* GaInN2 (space group P3m1), neutral In interstitial, 36-atom cell, from the pure elements: AM05 (remark: doubtful: it includes the strain energy of another functional's geometry) formation enthalpy 6.9 eV
* Si(111), 15.7 Å film, hydrogen-capped: DFT (LDA) electron affinity (EA) 4.0 eV
* LiGaS2 (space group Pmn21): DFT (LDA) (remark: doubtful: it includes the strain energy of another functional's geometry) enthalpy of formation -1.0 eV atom⁻¹
* 3C-SiC(110) (space group F-43m), 6.2 Å film, hydrogen-capped: HSE06@PBE ionization energy 5.8 eV
* In2ClI (space group C2/m): DFT-PBEsol (remark: doubtful) mean electronic dielectric constant ε∞ 9.119, n∞ (orientational average) 3.020
* Mo(110), 6.7 Å film: DFT-PBE surface energy 2.9 J/m²; vs measured: Mo (bcc, Im-3m): mean surface energy = 2.2 J/m²
* D023 ZrAl3(100) (space group I4/mmm), 8.0 Å film: DFT (LDA) mean density of states in a window of roughly ±0.2 eV centred on EF 0.551 states/eV per atom
* RuPdZnPb (space group P4mm): MACE-MPA-0 (machine-learned potential) polycrystalline shear modulus in the Voigt-Reuss-Hill approximation 27.14 GPa, Hill Young's modulus EH 75.24 GPa, C11 145.2 GPa, C12 97.77 GPa, C13 98.19 GPa, C33 120.2 GPa
* Li2SnN2(10-11) (space group P-3m1), 10.0 Å film: MACE-MPA-0 (machine-learned potential) surface energy 1.1 J/m²
* Sn5SeTe4(11-20) (space group R-3m), 4.4 Å film: DFT-PBEsol ionization energy 4.6 eV
* HfO2(100) (space group P42/nmc), 3.6 Å film: DFT-PBE (remark: doubtful: it includes the strain energy of another functional's geometry) surface energy 0.8 J/m²
* Cs4Pb4BrCl11 (space group Pm): PET-OMAD-S+D3(BJ) (machine-learned potential) bulk elastic modulus 21 GPa
* In2NAs(11-20) (space group P3m1), 7.9 Å film: DFT-PBE electron affinity (EA) 4.5 eV
* AlIn2B3N6 (space group P31m): PET-MAD-S 1.6 (machine-learned potential) (remark: doubtful: the cell and its end members may not have kept one structure) excess enthalpy over a mechanical mixture of P3m1 AlBN2 and P3m1 InBN2 15.31 meV atom⁻¹
* GaAlN2(010) (space group Cm), 7.9 Å film: HSE06@PBE electron affinity (EA) 3.1 eV
* TiNbW2Al12 (space group I4/mmm): DFT-r2SCAN enthalpy of formation -0.3 eV atom⁻¹